DFT (r2SCAN) run on aluminum-doped ZrO2, antipolar orthorhombic phase (Pbca), 12.5% of cation sites doped, 3.12% of oxygen sites vacant as compensation, clamped to the polar phase's (111) plane at 0% biaxial strain, in its own lowest orientation, one quasi-random Zr28Al4O62 cell (remark: not checked against measurements) finished: shortest cell edge in the pseudocubic setting = 5.019 Å, pseudocubic lattice parameter bpc, with apc ≤ bpc ≤ cpc = 5.086 Å, length of the longest pseudocubic cell edge = 5.204 Å